Calculated properties

Calculations on Ge7Sn [P3m1, No. 156] (biaxially strained by +3% in the (0001) plane, cell otherwise fixed) with GGA-PBEsol yield an E_strained − E_unstrained of 19.21 meV atom⁻¹ and a ⟨σ∥⟩ (tension positive) of 4.073 GPa.